Computed values

According to ωB97M-V/SMD//B3LYP-D4, the aqueous GeH2F-SiH3 + OH⁻ reaction (Ge–Si cleavage, SiGe cluster model) (3 further explicit waters, etchant at 1 mol/L, associative path) (remark: this method missed its lab check; no saddle was found, so a constrained structure stands in for it) has an electronic energy of the Ge–O bond-forming first transition state with respect to the separated reactants of -20.0 kJ mol⁻¹, a relative electronic energy of TS2 (Ge-Si scission, separated reactants as zero) of 24.1 kJ mol⁻¹ and a ΔE_el(TS3, Ge–O formation) vs. separated reactants of 22.4 kJ mol⁻¹. At the ωB97M-V/SMD//B3LYP-D4 level, Si nitride Si-N scission by H3PO4 (Si(NH2)2(OH)-NHSiH3 cluster, aqueous phase) (1 further explicit water, etchant at 1 mol/L, associative path) (remark: this method missed its lab check; the vibrations don't confirm a saddle) shows an electronic energy change from the isolated reactants to the first TS (silicon–oxygen bond formation and hydrogen transfer) of -68.6 kJ mol⁻¹. According to ωB97M-V/SMD//B3LYP-D4, HCl-mediated Al–N bond scission in the AlN model cluster AlCl2(H2O)-NHAl(OH)2(H2O) in water (3 further explicit waters, etchant at 1 mol/L, its parts already together, a path on which the metal first binds the new group) (remark: this method missed its lab check; includes the metal's uptake of water; the metal may hold too few waters; forms with a further bridge, which can be much lower, were left out) has an electronic energy of the Al–Cl bond-forming first transition state with respect to the separated reactants of -81.7 kJ mol⁻¹, an electronic energy of the intermediate (bond intact, new non-water ligand on the metal) relative to separated reactants of -98.1 kJ mol⁻¹, a relative electronic energy of TS2 (Al-N scission, separated reactants as zero) of -35.2 kJ mol⁻¹ and an electronic energy of the post-reaction complex with respect to the separated reactants of -137.2 kJ mol⁻¹.